Simulation summary

1T-TiSe2 (space group P-3m1), +0.75% uniaxial strain along [1-100] | r2SCAN+D3(BJ) | mean lateral strain ε_lat: -0.182 %
W7Rh6 (space group R-3m) | PBEsol | E_form: 0.02 eV per atom